## Ca3Mg4In4 [Immm]
DFT (r2SCAN) results
minimum Mg–In interatomic distance: 2.91 Å
minimum Ca–In interatomic distance: 3.38 Å

## KTlCdCl6 [P312]
r2SCAN+rVV10 results
minimum Tl–Cl interatomic distance: 2.61 Å
minimum Cd–Cl interatomic distance: 2.63 Å
minimum K–Cl interatomic distance: 3.08 Å

## Cs5TaO4Cl2 [Amm2]
r2SCAN+rVV10 results
minimum Ta–O interatomic distance: 1.86 Å
minimum Cs–O interatomic distance: 2.93 Å
minimum Cs–Cl interatomic distance: 3.30 Å

## Na2LaReN4 [Pmn2_1]
DFT (r2SCAN) results
minimum Re–N interatomic distance: 1.80 Å
minimum La–N interatomic distance: 2.31 Å
minimum Na–N interatomic distance: 2.31 Å

## Ba2PuTcO6 [Fm-3m]
r2SCAN+U results
minimum Tc–O interatomic distance: 2.02 Å
minimum Pu–O interatomic distance: 2.21 Å
minimum Ba–O interatomic distance: 2.99 Å

## YZnInTe3 [Cmcm]
r2SCAN+rVV10 results
minimum Zn–Te interatomic distance: 2.64 Å
minimum Y–Te interatomic distance: 3.07 Å
minimum In–Te interatomic distance: 3.43 Å

## C15 LuNi2
DFT (r2SCAN) results
NN Ni–Ni separation: 2.48 Å
minimum Lu–Ni interatomic distance: 2.90 Å

## V4C2AsS [P-6m2]
DFT (r2SCAN) results
minimum V–C interatomic distance: 2.06 Å
minimum V–S interatomic distance: 2.43 Å
minimum V–As interatomic distance: 2.55 Å